formula  space group  functional  Weiss temperature θ$_{W}$ [K]
Ba$_{2}$NiO$_{6}$Pt  Fm$\bar{3}$m  r²SCAN  293